First-principles data

According to PBEsol, Mg2Rh2Si (space group P4/mbm) has a D(E) averaged from about 0.4 eV below to about 0.4 eV above EF of 0.399 states/eV per atom. At the r2SCAN level, a neutral In_{Zr} center in ZrInSb2 (space group Amm2, #38) (24 atoms/cell) shows a D(E) averaged from about 0.4 eV below to about 0.4 eV above EF of 0.422 states/eV per atom. According to HSE06, a neutral V_{O} center (4-fold site) in SrLaTi2O6 (space group I-42m, #121) (40 atoms/cell) has a D(E) averaged from about 0.4 eV below to about 0.4 eV above EF of 0.266 states/eV per atom. According to r2SCAN, a neutral Cu_{i} center in AgTlRhF6 (space group P312, #149) (27 atoms/cell) has a D(E) averaged from about 0.4 eV below to about 0.4 eV above EF of 0.509 states/eV per atom, a spin polarization near the Fermi level of -31.17 %, a total magnetization of the cell of 1.997 μ_B and a highest spin magnetic moment among all atomic sites of 0.745 μ_B. According to r2SCAN, ZrIrPtZn (space group I-4m2, #119) has a D(E) averaged from about 0.4 eV below to about 0.4 eV above EF of 0.294 states/eV per atom. At the PBEsol level, a neutral Pt_{Ru} center in HfRuPtSi2 (space group I-4m2, #119) (45 atoms/cell) shows a D(E) averaged from about 0.4 eV below to about 0.4 eV above EF of 0.365 states/eV per atom. At the r2SCAN level, a neutral V_{Zr} center (site 4 of 4) in Hf2Zr4TiN7 (space group Cm, #8) (42 atoms/cell) shows a D(E) averaged from about 0.4 eV below to about 0.4 eV above EF of 0.309 states/eV per atom. According to r2SCAN, a Mn_{Zn} center in Zn2AlTe4 (space group P-42m, #111) (1 of 8 replaced) has a D(E) averaged from about 0.4 eV below to about 0.4 eV above EF of 0.483 states/eV per atom, a spin polarization near the Fermi level of 19.28 %, a total magnetization of the cell of 2.407 μ_B and a highest spin magnetic moment among all atomic sites of 4.191 μ_B. At the r2SCAN level, a Na_{Sn} center in Cu3Sn (space group P63/mmc, #194) (1 of 6 replaced) shows a D(E) averaged from about 0.4 eV below to about 0.4 eV above EF of 0.262 states/eV per atom. At the r2SCAN+D3(BJ) level, a neutral V_{Pt} center (next to 4 Se and 2 Te) in ordered PtSe1.5Te0.5 (space group P1, #1) (36 atoms/cell) shows a D(E) averaged from about 0.4 eV below to about 0.4 eV above EF of 0.254 states/eV per atom. At the PBEsol level, a neutral V_{Cu} center in TiCu2Ge (space group P4/mmm, #123) (32 atoms/cell) shows a D(E) averaged from about 0.4 eV below to about 0.4 eV above EF of 0.605 states/eV per atom. According to PBEsol+SOC, PuSb (space group Fm-3m, #225) has a D(E) averaged from about 0.4 eV below to about 0.4 eV above EF of 2.718 states/eV per atom, a highest spin magnetic moment among all atomic sites of 4.632 μ_B and a largest magnitude of the atomic orbital moment μL of 3.022 μ_B. As measured, PuSb (Fm-3m) has an ordered moment of 0.63 μB (for Pu). According to PBEsol, a neutral Al_{Pt} center in SrPtCuAl5 (space group Imm2, #44) (32 atoms/cell) has a D(E) averaged from about 0.4 eV below to about 0.4 eV above EF of 0.280 states/eV per atom. According to WC, Rb4CaCdSn2 (space group C2/m) has a D(E) averaged from about 0.4 eV below to about 0.4 eV above EF of 0.445 states/eV per atom. According to HSE06, a Ca_{Mn} center in Heusler MnCo2Si (1 of 8 replaced) has a D(E) averaged from about 0.4 eV below to about 0.4 eV above EF of 0.330 states/eV per atom, a spin polarization near the Fermi level of 9.74 %, a total magnetization of the cell of 35.8 μ_B and a highest spin magnetic moment among all atomic sites of 3.535 μ_B. According to r2SCAN, a neutral Hf-on-Pt antisite (site 2 of 2) in ScHfPt4Si2 (space group Amm2) (32-atom cell) has a D(E) averaged from about 0.4 eV below to about 0.4 eV above EF of 0.346 states/eV per atom. At the HSE06 level, a Cr_{Mo} center (site 4 of 5) in TiNbMo5 (space group Fmm2, #42) (5% Cr-doped) shows a D(E) averaged from about 0.4 eV below to about 0.4 eV above EF of 0.628 states/eV per atom. At the r2SCAN level, a Pt_{Au} center (site 3 of 4) in Pd3Au7 (space group C2/m, #12) (7.14% Pt-doped) shows a D(E) averaged from about 0.4 eV below to about 0.4 eV above EF of 0.419 states/eV per atom. According to r2SCAN+rVV10+SOC, TiTaC2 (space group P4mm) has a D(E) averaged from about 0.4 eV below to about 0.4 eV above EF of 0.271 states/eV per atom. At the PBEsol level, Sc8C5 (space group C2/m, #12) shows a D(E) averaged from about 0.4 eV below to about 0.4 eV above EF of 0.642 states/eV per atom. According to HSE06, a neutral Sn vacancy (site 3 of 4) in Ba2Ga3Sn5 (space group P-4m2) (30-atom cell) has a D(E) averaged from about 0.4 eV below to about 0.4 eV above EF of 0.369 states/eV per atom. At the PBEsol level, a Ta_{Nb} center in TiNbV4 (space group F-43m, #216) (1 of 4 replaced) shows a D(E) averaged from about 0.4 eV below to about 0.4 eV above EF of 1.593 states/eV per atom. According to HSE06, VRu3Si2 (space group P4/mmm, #123) has a D(E) averaged from about 0.4 eV below to about 0.4 eV above EF of 0.237 states/eV per atom, a spin polarization near the Fermi level of 54.41 % and a highest spin magnetic moment among all atomic sites of 1.333 μ_B. At the LDA level, a neutral Cu-on-Ni antisite in NiCu2Al (space group Cm) (36-atom cell) shows a D(E) averaged from about 0.4 eV below to about 0.4 eV above EF of 0.460 states/eV per atom.